First-principles data

With r2SCAN meta-GGA, we obtain for Mn$_{3}$B [P4$_{2}$/n] a shear modulus of elasticity of 127 GPa and a Young's modulus (Y) of 298 GPa. Calculations on Co$_{2}$AlGe [Fm-3m] with r2SCAN meta-GGA yield a shear modulus of elasticity of 97 GPa and a Young's modulus (Y) of 249 GPa. Calculations on LaCu$_{2}$Si$_{2}$ [I4/mmm] with r2SCAN meta-GGA yield a shear modulus of elasticity of 73 GPa and a Young's modulus (Y) of 179 GPa. Calculations on FeRuO$_{4}$ [I4$_{1}$md] with r2SCAN+U yield a shear modulus of elasticity of 89 GPa and a Young's modulus (Y) of 235 GPa.